Computed values

Ba2BiTe in Cmcm, orthorhombic | HSE06 | theoretical bandgap energy: 0.00 eV
MgMn6O20Sr8 in P1, triclinic | HSE06 | theoretical bandgap energy: 2.82 eV
BaCaMg2 in P4/mmm, tetragonal | r2SCAN | theoretical bandgap energy: 0.00 eV
Ge3La3Pt8 in C2/m, monoclinic | r2SCAN | theoretical bandgap energy: 0.00 eV
Au2NSr6 in P21/c, monoclinic | HSE06 | theoretical bandgap energy: 0.00 eV
CsMn2O18P6 in P-1, triclinic | HSE06 | theoretical bandgap energy: 1.73 eV
AsHfSbTi in P-3m1, trigonal | r2SCAN | theoretical bandgap energy: 0.00 eV
Br4H2Sr in I-42d, tetragonal | HSE06 | theoretical bandgap energy: 5.39 eV